{"compound": "2H-tungsten(IV) telluride", "space_group": "P63/mmc", "method": "LDA+SOC", "volume [Å³/atom]": 24.1}
{"compound": "CdMg2Bi2", "space_group": "P-3m1", "method": "PBEsol", "remark": "without LO-TO splitting", "highest zone-center phonon frequency [cm-1]": 202}
{"compound": "In1 Sb1 Se2 Te1", "space_group": "R3m", "method": "HSE06@PBE", "calculated band gap [eV]": 0.49}
{"compound": "Ag1 Bi1 Hg1 S3", "space_group": "Cc", "method": "HSE06@PBE", "calculated band gap [eV]": 2.02}
{"compound": "Ni1 Rb2 Te2", "space_group": "Immm", "system": "uniaxial strain ε = +2% along [010]", "method": "PBE", "volume [Å³/atom]": 35.3}
{"compound": "Fe2 Ni1", "space_group": "Fm-3m", "method": "PBE", "calculated band gap [eV]": 0.00}
{"compound": "Ru2 Si2 Y1", "space_group": "I4/mmm", "method": "PBEsol", "density of states within about 0.2 eV of the Fermi level [states/eV per atom]": 0.508}
{"compound": "C1 Nb1 P2 Ti2", "space_group": "P3m1", "method": "SevenNet-l3i5 (machine-learned potential)", "volume [Å³/atom]": 13.8}